crystal & space group & theory & result \\
\hline
KNiCoCl6 (potassium nickel cobalt chloride) & No. 149 & r2SCAN+U+rVV10 & Cl 3p electron count per atom (filled states) 5.5; Cl 3p-band center vs. VBM (occupied states) -1.96 eV \\
C17H20N2O & No. 1 & r2SCAN+rVV10 & N 2p electron count per atom (filled states) 3.7; N 2p-band center vs. VBM (occupied states) -5.63 eV \\
Co3RuS8 & R-3 & r2SCAN & Co 3d electron count per atom (filled states) 7.7; mean energy of the filled cobalt 3d states measured from the Fermi level -2.03 eV; Ru 4d electron count per atom (filled states) 7.0; mean energy of the filled ruthenium 4d states measured from the Fermi level -2.81 eV; S 3p electron count per atom (filled states) 4.3; mean energy of the filled sulfur 3p states measured from the Fermi level -5.24 eV \\
Ni3PtO (nickel platinum oxide) & No. 221 & r2SCAN & Ni 3d electron count per atom (filled states) 8.7; mean energy of the filled nickel 3d states measured from the Fermi level -1.95 eV; Pt 5d electron count per atom (filled states) 9.2; mean energy of the filled platinum 5d states measured from the Fermi level -2.86 eV; O 2p electron count per atom (filled states) 5.0; mean energy of the filled oxygen 2p states measured from the Fermi level -7.86 eV \\
Y3Mg3N (yttrium magnesium nitride) & No. 227 & r2SCAN & Y 4d electron count per atom (filled states) 2.1; mean energy of the filled yttrium 4d states measured from the Fermi level -1.52 eV; N 2p electron count per atom (filled states) 4.2; mean energy of the filled nitrogen 2p states measured from the Fermi level -3.17 eV \\
KTlHfTe3 (potassium thallium hafnium telluride) & No. 11 & r2SCAN+rVV10 & Te 5s electron count per atom (filled states) 1.7; Te 5s-band center vs. VBM (occupied states) -10.94 eV; Te 5p electron count per atom (filled states) 4.6; Te 5p-band center vs. VBM (occupied states) -2.43 eV \\
CrTeSe4 & P2/m & r2SCAN+rVV10 & Cr 3d electron count per atom (filled states) 4.8; mean energy of the filled chromium 3d states measured from the Fermi level -2.14 eV; Te 5s electron count per atom (filled states) 1.9; mean energy of the filled tellurium 5s states measured from the Fermi level -12.04 eV; Te 5p electron count per atom (filled states) 3.2; Se 4p electron count per atom (filled states) 4.4 \\
TbCo12B6 (terbium cobalt boride) & No. 166 & r2SCAN & Tb 5d electron count per atom (filled states) 2.1; mean energy of the filled terbium 5d states measured from the Fermi level -3.01 eV; Co 3d electron count per atom (filled states) 7.8; mean energy of the filled cobalt 3d states measured from the Fermi level -2.33 eV; B 2p electron count per atom (filled states) 2.7; mean energy of the filled boron 2p states measured from the Fermi level -4.42 eV \\
NiPd3Ge4 (nickel palladium germanide) & No. 6 & r2SCAN & Ni 3d electron count per atom (filled states) 8.9; mean energy of the filled nickel 3d states measured from the Fermi level -2.37 eV; Pd 4d electron count per atom (filled states) 9.2; mean energy of the filled palladium 4d states measured from the Fermi level -4.08 eV; Ge 4s electron count per atom (filled states) 1.5; mean energy of the filled germanium 4s states measured from the Fermi level -9.00 eV \\
MoAl & P4/nmm & r2SCAN & Mo 4d electron count per atom (filled states) 5.3; mean energy of the filled molybdenum 4d states measured from the Fermi level -2.22 eV; Al 3p electron count per atom (filled states) 2.1; mean energy of the filled aluminum 3p states measured from the Fermi level -3.43 eV \\
Y4AlSi4 (yttrium aluminum silicide) & No. 12 & r2SCAN & Y 4d electron count per atom (filled states) 2.2; mean energy of the filled yttrium 4d states measured from the Fermi level -2.06 eV; Al 3p electron count per atom (filled states) 2.2; mean energy of the filled aluminum 3p states measured from the Fermi level -3.34 eV; Si 3p electron count per atom (filled states) 3.0; mean energy of the filled silicon 3p states measured from the Fermi level -2.98 eV \\
Ba2HfSnO6 & Fm-3m & r2SCAN & Ba 5p electron count per atom (filled states) 5.9; Ba 5p-band center vs. VBM (occupied states) -10.39 eV; Hf 5d electron count per atom (filled states) 1.9; Hf 5d-band center vs. VBM (occupied states) -2.72 eV; Sn 5s electron count per atom (filled states) 0.6; Sn 5s-band center vs. VBM (occupied states) -6.25 eV \\